* (0001)-oriented BiHgO2Cl surface [R-3m]: band alignment in G0W0 (on r2SCAN's bands) G₀W₀ ionisation potential (IP) 8.76 eV, G0W0 electron affinity 5.41 eV